Calculated properties

Mo<sub>6</sub>SbS<sub>8</sub> in R-3, neutral Sb antisite on the S site (Sb<sub>S</sub>) (next to 3 Mo and 1 Sb), periodic cell with 30 atoms by GFN1-xTB (tight binding) -> N(E) within ~0.4 eV of E<sub>F</sub> 0.674 states/eV per atom